DFT results

At the HISS level, a vacant silicon site (VSi) in zircon-type hafnium orthosilicate (net spin 2 μB at charge -2 and 1 μB at charge -3) (remark: one charge is never the lowest (negative U); the spin is unsure; such values missed their lab check) shows a vertical emission energy if radiative (electron capture at charge -2) of 2.98 eV, a vertical photoionization energy (electron release from charge -3) of 6.48 eV, a vertical emission energy if radiative (hole capture at charge -3) of 1.73 eV and a vertical photoionization energy (hole release from charge -2) of 5.23 eV. At the GGA-PBEsol level, the band of the antisymmetric Si-H stretch of SiH3 bonded to Si (one mode per cell) at the reacting site after the step Si2H6(g) → Si2H5* + H* (at two bonded surface atoms (bare Ge and bare Ge)) on H-terminated Si(110) (apart from the reaction site) (1.3 nm² cell) (remark: not checked against measurements; the product may have lower forms) shows an infrared intensity (per cell, field normal to the surface) of 0.5 km/mol.